{"compound": "a-SiO₂ with a surface OH coverage of 4.1 per nm²", "system": "reaction [C4H7O2]* + HfCl4 → Cl* + [C4H7O2]HfCl3 at a full inhibitor layer of butanoic acid (bound by nPrCOOH + OH* → C4H7O2* + H2O; 3.4 per nm²), 1.45 nm² cell, gas at 10 Pa", "method": "transition-state theory on r²SCAN+rVV10", "remark": "not checked against measurements; an unconfirmed saddle; one patch of a glass that a learned potential made; the slab has a lower form; with estimated vibrations", "Arrhenius Ea of the reaction from the adsorbed state at 250 °C [eV]": 1.60, "log10 of the prefactor of the reaction from the adsorbed state in s⁻¹ at 250 °C": 13.1, "log10 of the first-order rate constant for reaction of the adsorbed species, in s⁻¹, at 250 °C": -2.3, "base-10 logarithm of the reverse rate coefficient in s⁻¹ at 250 °C": 1.5, "log10 of the probability of reaction per gas-surface collision at 250 °C": -4.3}
{"compound": "non-crystalline Si₃N₄ with 4.3 surface NH₂ and 4.3 surface NH per square nanometer", "system": "reaction N-H* + Hf(NO3)4 → N-Hf(NO3)3* + HNO3 at a full inhibitor layer of acetylacetone (enol) (bound by Hacac + NH2* → C5H7O2* + NH3; 3.4 per nm²), less one molecule per cell,, 1.16 nm² cell, gas at 10 Pa", "method": "transition-state theory on optB88-vdW//r²SCAN+rVV10", "remark": "not checked against measurements; from a constrained structure, not a true saddle; its edge-sharing tetrahedra may be unusually reactive; one patch of a glass that a learned potential made; the slab has a lower form; the true top may be higher; with estimated vibrations", "Arrhenius Ea of the reaction from the adsorbed state at 250 °C [eV]": 2.72, "log10 of the first-order rate constant for reaction of the adsorbed species, in s⁻¹, at 250 °C": -13.1, "log10 of the probability of reaction per gas-surface collision at 250 °C": -16.8}